Computed values

Crystal & Case & Functional & Remark & Adsorption energy before reaction (negative if bound) [eV] & Reaction energy (from the separated reactants to the separated products, at the best site found) [eV] \\
\hline
hydroxylated α-cristobalite SiO2(101) with 4.9 single silanols per nm² & reaction O-SiMe3* + Zr(NMe2)4 → O-Zr(NMe2)3* + SiMe3(NMe2) (inhibitor's displacement; following O-H* + SiMe3(NMe2) → O-SiMe3* + HNMe2; the grafted Si is bonded to one O of the surface), 1.63 nm² cell & RPBE//r2SCAN+rVV10 & not checked against measurements & 0.51 & -0.11 \\